First-principles data

r2SCAN on HSE06 geometries predicts that the zirconium–oxygen complex (Zr_{Hf}–O_{i}) in m-HfO2 (charge +1, spin 1/2, about C1 symmetry, nucleus: O with 2 Hf at 2.06 to 2.13 Å, 1 Zr at 2.10 Å and 1 O at 2.20 Å, 2.2 Å from the atom with the most spin) (remark: this charge is never the stable one) has an eQV_zz/h at the ¹⁷O nucleus of -2.26 MHz and a N↑ − N↓ in the atom's Voronoi cell of 0.204 electrons.
r2SCAN on HSE06 geometries predicts that the carbon–magnesium complex (C_{Al}–Mg_{Al}) in alpha-Al2O3 (charge +3, spin 3/2, about C1 symmetry, nucleus: O with 3 Al at 1.86 to 2.00 Å, 2.77 Å from the atom with the most spin) (remark: the ground state is unsure) has an eQV_zz/h at the ¹⁷O nucleus of -9.32 MHz and a N↑ − N↓ in the atom's Voronoi cell of 0.642 electrons.
r2SCAN on HSE06 geometries predicts that the nitrogen–vacancy complex (N_{O}–V_{Y}) in cubic Y2O3 (space group Ia-3, cubic) (charge +1, spin 1/2, on the Y site with 6 O at a mean 2.28 Å, about C1 symmetry, nucleus: O with 1 N at 1.36 Å and 3 Y at 2.43 to 2.74 Å, 1.36 Å from the atom with the most spin, mean of 2 alike) has an eQV_zz/h at the ¹⁷O nucleus of -11.5 MHz and a N↑ − N↓ in the atom's Voronoi cell of 0.150 electrons.
r2SCAN on HSE06 geometries gives a tantalum substitutional on hafnium in ordered Hf0.5Zr0.5O2 (space group Pc, monoclinic) (polar orthorhombic phase, Hf and Zr in alternate (001) planes, charge 0, spin 1/2, about C1 symmetry, nucleus: O with 1 Hf at 2.12 Å, 2 Zr at 2.15 to 2.24 Å and 1 Ta at 2.23 Å, 2.23 Å from the atom with the most spin) an eQV_zz/h at the ¹⁷O nucleus of 0.74 MHz and a N↑ − N↓ in the atom's Voronoi cell of 0.033 electrons.
r2SCAN on HSE06 geometries predicts that the carbon–nitrogen complex (C_{O}–N_{O}) in monoclinic ZrO2 (charge 0, spin 1/2, on the O site with 4 Zr at a mean 2.21 Å and the O site with 3 Zr at a mean 2.09 Å, about C1 symmetry, nucleus: O with 3 Zr at 2.06 to 2.14 Å, 4.95 Å from the atom with the most spin) (remark: this charge is never the stable one) has an eQV_zz/h at the ¹⁷O nucleus of -0.84 MHz and a N↑ − N↓ in the atom's Voronoi cell of 0.011 electrons.
r2SCAN on HSE06 geometries gives the indium–oxygen complex (In_{Ga}–O_{i}) in beta-Ga2O3 (space group C2/m, monoclinic) (charge -1, spin 1/2, on the Ga site with 6 O at a mean 2.00 Å, about C1 symmetry, nucleus: O with 2 Ga at 1.85 to 1.86 Å and 1 In at 2.11 Å, 2.16 Å from the atom with the most spin) (remark: this charge is never the stable one) an eQV_zz/h at the ¹⁷O nucleus of -2.16 MHz and a N↑ − N↓ in the atom's Voronoi cell of 0.204 electrons.
DD-PBE0 on HSE06 geometries predicts that the nitrogen–yttrium complex (N_{O}–Y_{Hf}) in hafnon (HfSiO4) (charge 0, spin 1, about Cs symmetry, nucleus: O with 1 Si at 1.60 Å and 2 Hf at 2.12 to 2.27 Å, 2.7 Å from the atom with the most spin, mean of 2 alike) (remark: the sign means little, as η is near 1) has an eQV_zz/h at the ¹⁷O nucleus of -2.53 MHz.
r2SCAN on HSE06 geometries gives a technetium substitutional on magnesium in rock-salt MgO (charge 0, spin 1/2, about D4h symmetry, nucleus: O with 6 Mg at 2.09 to 2.10 Å, 4.7 Å from the atom with the most spin, mean of 8 alike) an eQV_zz/h at the ¹⁷O nucleus of -0.04 MHz and a N↑ − N↓ in the atom's Voronoi cell of 0.001 electrons.
r2SCAN on HSE06 geometries gives an yttrium substitutional on germanium in argutite (GeO2) (charge +1, spin 1, about C2v symmetry, nucleus: O with 2 Ge at 1.82 Å and 1 Y at 2.11 Å, 2.88 Å from the atom with the most spin, mean of 2 alike) (remark: the sign means little, as η is near 1) an eQV_zz/h at the ¹⁷O nucleus of -5.80 MHz.
r2SCAN on HSE06 geometries gives the silver–vacancy complex (Ag_{Zn}–V_{Zn}) in zincite (ZnO) (charge -2, spin 1/2, about Cs symmetry, nucleus: O with 3 Zn at 1.89 Å, 3.33 Å from the atom with the most spin, mean of 2 alike) an eQV_zz/h at the ¹⁷O nucleus of 3.97 MHz and a N↑ − N↓ in the atom's Voronoi cell of 0.011 electrons.